| compound | case | method | closest bonding distance of adsorbate N to surface Pd [Å] |
|---|---|---|---|
| NH$_2$ on clean Pd(111) | molecular adsorption, coverage 0.95 nm⁻² | vdW-DF2 | 2.12 |